Calculated properties

crystal; space group; case; theory; remark; electron affinity χ [eV]
Ge3H; -; isolated sheet; revPBE; -; 3.7
(0001)-oriented phenacite-type Ge3N4 surface; -; t_film = 6.2 Å; PBE+D3; -; 5.1
WMoS4; Cm, no. 8; isolated sheet, 1 monolayer; HSE06@PBE; -; 3.6
(110)-oriented chalcopyrite AgGaS2 surface; I-42d, no. 122; t_film = 8.0 Å; HSE06@PBE; -; 4.0
Sc2GaN3; -; film, in (10-10) orientation,, slab thickness ca. 8 Å, Miller indices {211} in the underlying cubic lattice, Bi substitution at the outermost Sc positions; DFT-PBE; -; 4.0
Hf2SSe3; C2/m, no. 12; isolated sheet, 1 monolayer; optB88-vdW; -; 5.2
SnPtS2Se2; P2/m; sheet, 2 layers; rev-vdW-DF2; -; 5.0
GaAlN2; -; film, in (11-20) orientation,, thickness of about 8 Å, with substitution of the outermost Ga by B; DFT-PBE; -; 3.1
(11-20)-oriented Li2TaNbO6 surface; R-3, no. 148; t_film = 10.3 Å; HSE06@PBE; -; 3.0
H5As3O10; P-1; sheet, 2 layers; WC; -; 4.2
GeBiSbSe4; R3m, no. 160; isolated sheet, 1 monolayer; rSCAN; doubtful; 5.7
(11-20)-oriented HgCdSe2 surface; P3m1, no. 156; t_film = 6.6 Å; DFT-PBE; -; 4.4
(001)-oriented HfZrO4 surface; P21/c, no. 14; t_film = 10.7 Å; DFT-PBE; -; 2.9
Ga2SeS; R3m; sheet, 3 layers; DFT (LDA); doubtful; 3.8
CuPt-ordered InGaP2; R3m; (11-20) surface, 6.0 Å film; DFT (LDA); -; 5.0
ZrSnS4; -; isolated sheet; LAK; -; 6.2